First-principles data

[DFT (r2SCAN)] BaAg2Al2 (I4/mmm): PDOS(EF) of barium 5d orbitals per eV per atom of Ba = 0.68, PDOS(EF) of silver 4d orbitals per eV per atom of Ag = 0.060, PDOS(EF) of aluminum 3p orbitals per eV per atom of Al = 0.68